Simulation summary

* SrCaTi2O6 (space group No. 121): DFT-r2SCAN average volume per atom 11.6 Å³ per atom
* TaNbC2 (space group No. 187), P = 10 GPa: DFT-HSE06 average volume per atom 10.7 Å³ per atom
* Ta5Cr2 (space group No. 12): DFT-PBEsol θ_D^el 275.0 K
* Na2ZnSiTe4 (space group No. 82), P = 2 GPa: DFT-PBEsol electron effective mass 1.31 m_0